First-principles data

At the r2SCAN level, Ga2Au3Pd3Sr2 (C2/m, monoclinic) shows a mean distance from Au to its nearest neighbour of 2.527 Å and a mean distance from Pd to its nearest neighbour of 2.504 Å.